First-principles data

Calculations on MnC2N2S2 (P-1) with MS1 yield a net magnetic moment of 0.00 μB/atom. With N12, we obtain for rhombohedral NaGeP (R3m) an elastic constant C13 of 15.19 GPa, an elastic constant C33 of 63.85 GPa, an elastic constant C44 of 16.43 GPa, a Poisson's ratio (Hill average) of 0.226, a longitudinal speed of sound in a polycrystal of 4.912 km/s and a transverse speed of sound in a polycrystal of 2.922 km/s.